First-principles data

formula  symmetry  case  functional  volume [Å³ per atom]
Zn3BeTe4  P-43m  +3% biaxial strain in the (001) plane  BLYP+D3(BJ)-ATM  27